Simulation summary

Calculations on the band of the Ge-O stretch of O bonded to Ge and Hf (mixed with the Hf-O stretch of O bonded to Ge and Hf; one mode per cell) at the reacting site after the step Ge-O-H* + HfCl4 → Ge-O-HfCl3* + HCl (earlier: GeCl4 binds at O-H and loses Cl as HCl, then H2O replaces the grafted group's Cl with OH, releasing HCl (three times)) on α-cristobalite SiO2(101) slab bearing 4.9 single silanols (≡Si-OH) per square nanometer of surface (in-plane cell area of 1.6 nm²) with r2SCAN+rVV10 (remark: not checked against measurements; the product may have lower forms) yield an IR intensity per cell from the dynamic dipole normal to the surface of 50 km/mol.
Calculations on the band of the scissor of SiH2 bonded to Cl and Ge (one mode per cell) at the reacting site after the step SiH3Cl(g) → SiH2Cl* + H* (at neighbouring atoms of two dimers in one row (bare Si and bare Ge)) on bare Si(001) slab with the (2×1) reconstruction (in-plane cell area of 2.4 nm²) with PBEsol (remark: not checked against measurements; the product may have lower forms) yield an IR intensity per cell from the dynamic dipole normal to the surface of 20 km/mol.